Q: What does MS-B86bl give for Ag5Al (space group P4/mmm) (at 3 GPa)?
A: The DOS within ~0.2 eV of EF is 0.280 states/eV per atom.